Computed values

tetragonal B2NP (P-4m2, tetragonal)
functional: GFN1-xTB (tight binding)
average electron effective mass: 0.98 m_e

In3Al2GaSb6 (P31m), +1.5% biaxial strain in the (0001) plane, other dimensions held
functional: DFT-PBEsol
E(ε) − E(0): 4.864 meV atom⁻¹
half-trace of the in-plane stress tensor (compression negative): 1.562 GPa

tetragonal Ti3Ni2Ga (P4/mmm, tetragonal)
functional: PBEsol+DMFT
calculated E_gap: 0.00 eV

orthorhombic CaAg2SiS4 (I222, orthorhombic)
functional: optB88-vdW
harmonic mean of the directional hole effective masses: 0.395 m_e

monoclinic Cd2PbHgSTe3 (Pm, monoclinic)
functional: DFT (LDA)
Γ-point frequency of the computational cell's topmost phonon branch: 268.9 cm-1

CuAu-ordered GaAlAs2
functional: HSE06@PBE
calculated lowest direct bandgap: 1.826 eV

tetragonal LiRh2NiC (P4/mmm, tetragonal), with the lattice vectors of MgRh2NiC
functional: DFT-r2SCAN
mean nearest-neighbour (NN) spacing: 2.114 Å
average nearest-neighbor distance at the 12-coordinate Li site: 2.795 Å

tetragonal MnRh2Al3 (P4/mmm, tetragonal), under biaxial strain of +0.75% in the (001) plane
functional: DFT-PBEsol
remark: without LO-TO splitting
highest optical phonon frequency at Γ: 405 cm-1

tetragonal W2IrCu (I4/mmm, tetragonal)
functional: DFT-PBEsol
lowest zone-center optical phonon frequency (negative if imaginary): 99.51 cm-1

tetragonal Ta2PdAu3 (P4mm, tetragonal)
functional: DFT-PBEsol
D(E) averaged from about 0.2 eV below to about 0.2 eV above EF: 0.631 states/eV per atom

tetragonal La4CuZn (P4/mmm, tetragonal)
functional: DFT-HSE06
lowest zone-center optical phonon frequency (negative if imaginary): 38.13 cm-1

SrAl2As2 (P63/mmc)
functional: DFT-r2SCAN
lowest zone-center optical phonon frequency (negative if imaginary): 47.98 cm-1

trigonal TiPt2Se4Te2 (P-3m1, trigonal)
functional: DFT-HSE06
D(E) averaged from about 0.2 eV below to about 0.2 eV above EF: 0.189 states/eV per atom
electron spin polarization in an energy window around EF: 71.35 %
maximum atom-resolved spin moment: 0.228 Bohr magnetons

tetragonal Ga4Al2P3As3 (P-4m2, tetragonal), +4.5% strain applied along the [100] axis
functional: DFT-PBEsol
volume: 21.9 Å³/atom

tetragonal CuAgZnSiTe4 (I-4, tetragonal)
functional: DFT-HSE06
ΔHf: -0.28 eV atom⁻¹

La2FeAlO6 (I4/m)
functional: DFT-r2SCAN
remark: not the ground state
lowest zone-center optical phonon frequency (negative if imaginary): -72.66 cm-1